[DFT-HSE06] AgHfF6 (Fm-3m): calculated band gap = 2.26 eV